Simulation summary

Within DFT (r2SCAN), the (0001) alpha-barium metaborate surface (outermost layer Ba, subsurface B3O6) is found to have an outer atoms move out from slab middle (Ba) of -0.85 Å.
the (011) CuP10 surface [P-1, No. 2] (outermost layer P, subsurface 3 P) was studied in r²SCAN+rVV10, where its outer atoms move out from slab middle (P) equals -0.01 Å.
the (001) Ti2V3C4 surface [C2/m, No. 12] (outermost layer Ti, subsurface C) was studied in DFT (r2SCAN), where its outer atoms move out from slab middle (Ti) equals -0.10 Å.
the (10-10) barium fluorogermanate surface [R-3m, No. 166] (outermost layer F (out of 3 F), subsurface 2 F (out of 3 F) and BaGe) was studied in DFT (r2SCAN), where its outer atoms move out from slab middle (F) equals -0.05 Å.
Within r²SCAN+rVV10, the (010) C12H10Eu2O16 surface [P-1, No. 2] (outermost layer O, subsurface O and EuH) is found to have an outer atoms move out from slab middle (O) of -0.01 Å.
The (100) surface of BeGeN2 [Pna21] (ending in BeGeN2 over BeGeN2) was studied in DFT (r2SCAN), where its outer atoms move out from slab middle (N) equals -0.06 Å, its outer atoms move out from slab middle (Be) equals -0.28 Å and its outer atoms move out from slab middle (Ge) equals -0.21 Å.
Within DFT (r2SCAN), the (001) Sr2ScIrO6 surface [C2/m, No. 12] (outermost layer a half layer of Sc, subsurface O) is found to have an outer atoms move out from slab middle (Sc) of -0.25 Å.
Within DFT (r2SCAN), the (10-11) Pt3In2 surface [P6_3/mmc, No. 194] (outermost layer PtIn, subsurface Pt3In2) is found to have an outer atoms move out from slab middle (In) of -0.11 Å and an outer atoms move out from slab middle (Pt) of -0.28 Å.
the (0001) Bi2SbTe3 surface [P-3m1, No. 164] (outermost layer Te, subsurface Bi, Te, Bi, Te and Sb) was studied in r²SCAN+rVV10, where its outer atoms move out from slab middle (Te) equals 0.00 Å.
Within DFT (r2SCAN), the (221) Mg4VN4 surface [P-1, No. 2] (outermost layer N, subsurface MgVN) is found to have an outer atoms move out from slab middle (N) of -0.35 Å.
Within DFT (r2SCAN), the (010) Ga2SnO4 surface [Ama2, No. 40] (outermost layer a half layer of O, subsurface Sn) is found to have an outer atoms move out from slab middle (O) of -0.05 Å.
the (10-10) Mg3FeAl9Si5 surface [P-62m, No. 189] (outermost layer Mg, subsurface Al) was studied in DFT (r2SCAN), where its outer atoms move out from slab middle (Mg) equals -0.12 Å.
The (0001) surface of rhombohedral Bi2Se3 [R-3m] (ending in Se over Bi) was studied in r²SCAN+rVV10, where its outer atoms move out from slab middle (Se) equals -0.01 Å.
Within DFT (r2SCAN), the (20-1) bismuth tetratitanate surface [C2/c, No. 15] (outermost layer O (out of BiTiO2), subsurface BiTiO (out of BiTiO2) and O) is found to have an outer atoms move out from slab middle (O) of 0.05 Å.
Within DFT (r2SCAN), the (001) ScNiCuSi2 surface [I-4m2, No. 119] (outermost layer a half layer of Sc, subsurface Si) is found to have an outer atoms move out from slab middle (Sc) of -0.43 Å.
The (100) surface of La3NbO7 [Pnma] (ending in half a plane of O over LaNb, half a plane of O, La4O6 and 4 O) was studied in DFT (r2SCAN), where its outer atoms move out from slab middle (O) equals -0.12 Å.